compound  space group  case  functional  remark  result
CoSeBr  Pmmn  2D slab, 1 layer  HISS  doubtful: the run may have ended in a false, metastable or unconverged electronic or spin state  net magnetic moment μ 0.03 μB/atom
SnTiK2O6  P4mm  lead substituting for tin (Pb_Sn), 1 in 4  LDA  -  average DOS within approximately ±0.4 eV of the Fermi level 0.949 states/eV per atom; total spin moment per cell 0.098 Bohr magnetons; maximum spin magnetic moment on a single atom 0.012 Bohr magnetons